Simulation summary

Mg3N3P (P63/mmc, No. 194), at a pressure of 4.5 GPa by DFT (r2SCAN) → change in cell volume -3.846 %